First-principles data

gas-phase dissociative ionization e⁻ + RuCpCl → RuCp⁺ + Cl + 2 e⁻ | CCSD(T)//ωB97X-D3(BJ) (remark: not checked against measurements; some of this molecule's thresholds have a large triples correction) | thermochemical threshold at 0 K 10.72 eV
gas-phase ion-pair formation e⁻ + Ni(CO)3(py) → Ni(CO)2(py)⁻ + CO⁺ + e⁻, py: pyridine | ωB97M-V//ωB97X-D3(BJ) (remark: not checked against measurements) | thermochemical threshold at 0 K 14.62 eV
gas-phase dissociative electron attachment e⁻ + Si(NMe2)2 → Si(NMe2)⁻ + NMe2 | B2GP-PLYP-D3(BJ)//ωB97X-D3(BJ) (remark: not checked against measurements; a ground state's spin is unsure) | thermochemical threshold at 0 K 3.45 eV
gas-phase dissociative electron attachment e⁻ + S(OH)(OEt) → S(OEt)⁻ + OH | PBE0-D3(BJ)//ωB97X-D3(BJ) (remark: not checked against measurements) | thermochemical threshold at 0 K 1.49 eV
loss of Cl⁻ from MoCl(NH2) on gas-phase electron attachment to leave neutral Mo(NH2) | PBE0-D3(BJ)//ωB97X-D3(BJ) (remark: not checked against measurements; a structure keeps a stray imaginary mode) | thermochemical threshold at 0 K 0.90 eV
gas-phase dissociative electron attachment e⁻ + Zr(OiPr)3 → Zr(OiPr)2⁻ + OiPr | B2GP-PLYP-D3(BJ)//ωB97X-D3(BJ) (remark: not checked against measurements) | thermochemical threshold at 0 K 4.74 eV
dissociative electron ionisation of an isolated VOF3 molecule giving neutral VOF2, F⁺ and 2 outgoing electrons | PBE0-D3(BJ)//ωB97X-D3(BJ) (remark: not checked against measurements) | thermochemical threshold at 0 K 22.25 eV
gas-phase electron-impact dissociative ionization Mo(C6H6)2 + e⁻ → C6H6⁺ + Mo(C6H6) + 2e⁻ | ωB97M-V//ωB97X-D3(BJ) (remark: not checked against measurements) | thermochemical threshold at 0 K 12.41 eV
gas-phase dissociative ionization e⁻ + Ga(CH2Ph)Cl2 → Ga(CH2Ph)Cl⁺ + Cl + 2 e⁻ | ωB97M-V//ωB97X-D3(BJ) (remark: not checked against measurements) | thermochemical threshold at 0 K 11.06 eV
gas-phase ion-pair formation e⁻ + 4-FC6H4NH2 → C6H6N⁺ (SMILES Nc1cc[c]cc1) + F⁻ + e⁻, parent molecule: 4-fluoroaniline | B2GP-PLYP-D3(BJ)//ωB97X-D3(BJ) (remark: not checked against measurements) | thermochemical threshold at 0 K 9.70 eV
the gas-phase ion-pair formation e⁻ + GeH(GeH3) → GeH⁺ + GeH3⁻ + e⁻ | r2SCAN-D4//ωB97X-D3(BJ) (remark: not checked against measurements) | thermochemical threshold at 0 K 8.69 eV
gas-phase electron–SeOF2 collision process yielding the SeOF⁺ fragment ion, a neutral F atom and 2 free electrons | B2GP-PLYP-D3(BJ)//ωB97X-D3(BJ) (remark: not checked against measurements) | thermochemical threshold at 0 K 13.44 eV